{"compound": "MgZnO2 (Pmc2₁) with 6.25% Zr substitution for Mg (1.3×10²¹ cm⁻³)", "system": "ordered alloy, periodic dopants in charge state q = 0, undoped lattice parameters from r2SCAN, w/o SOC", "method": "r²SCAN", "remark": "not checked against measurements", "band center of the second-lowest Zr d-derived conduction-band level relative to E_VBM [eV]": 5.81, "lowest energy of the second-lowest Zr d-like level lying in the conduction band, measured from the valence-band maximum [eV]": 5.45, "E_top(second-lowest Zr d level, in CB) − E_VBM [eV]": 6.46, "filling of the second-lowest zirconium d level in the conduction band [%]": 0.0, "share on Zr of the second-lowest Zr d level in the conduction band [%]": 41}